Simulation summary

GGA-PBEsol gives the Cr8 Rh1(101) surface in I4/mmm (5.4-Å-thick slab) a work function of 4.29 eV. SCAN+rVV10 predicts that the Mn1 Sb2 Sr1(100) surface in P4/nmm (8.7-Å-thick slab) (remark: not the ground state; doubtful) has a work function of 3.63 eV. r²SCAN gives the As1 Ni1 Sb1(110) surface in Pmn2_1 (8.9-Å-thick slab) a work function of 4.72 eV. r²SCAN gives the Al5 Se8(001) surface in F-43m (15.6-Å-thick slab) a work function of 5.77 eV. GGA-PBEsol gives the (11-20) surface of IrCo2 in P-6m2 (3.9 Å film) (remark: not the ground state) a work function of 4.73 eV. r²SCAN gives the Mo1 Nb3 Ru2(110) surface in P4/mmm (6.7-Å-thick slab) a work function of 4.53 eV. GGA-PBEsol predicts that the P1 Ru1 Ti1(10-10) surface in P-62m (5.4-Å-thick slab) has a work function of 4.07 eV. LDA gives the (10-10) surface of In2Se in P-3m1 (10.5 Å film) a work function of 3.74 eV. PBEsol+SOC predicts that the Co4 Fe1(0001) surface in R-3m (4.0-Å-thick slab) has a work function of 4.66 eV. r²SCAN gives the α-tungsten monoboride(100) surface in I4_1/amd (6.2-Å-thick slab) a work function of 4.56 eV. AM05 predicts that the Al1 Au1 Hf1(10-10) surface in P-62m (17.5-Å-thick slab) has a work function of 3.55 eV. r²SCAN predicts that the Al2 Ir2 Ni1 Ru3(110) surface in P4/mmm (5.8-Å-thick slab) has a work function of 5.00 eV.